| Formula | Space group | System | Method | Static k value | measured |
|---|---|---|---|---|---|
| C8Si7Sn | No. 156 | uniaxial strain ε = -1% along [0001] | PBEsol | 11.0 | - |
| rock-salt potassium fluoride | - | uniaxial strain ε = -2% along [001] | r2SCAN+D3(BJ)-ATM | 5.2 | unstrained KF (Fm-3m): static permittivity = 5.5 (table mostly at 300 K) |